First-principles data

formula; symmetry; case; method; remark; result
NbSi2; P6222; C40 structure, in shear on (0001) along [01-10], other stresses relaxed; DFT (r2SCAN); -; strain normal to the plane (at 24.5% shear strain) 1.8 %
S₂Sn; P3̄m1, no. 164; 1T polytype, in shear on (0001) along [2-1-10], other stresses relaxed; r2SCAN+rVV10; the indices depend on the axes' setting, which may be turned 180° about c from the usual one; "strain normal to the plane (at 8.8% shear strain) 1.4 %; strain normal to the plane (at 10.5% shear strain) 1.8 %"
Si₂Zr; Cmcm, no. 63; C49 structure, axes c < a < b, in shear on (010) along [001], other stresses relaxed; DFT (r2SCAN); -; "strain normal to the plane (at 17.5% shear strain) 2.9 %; strain normal to the plane (at 19.2% shear strain) 3.6 %; strain normal to the plane (at 21% shear strain) 4.2 %"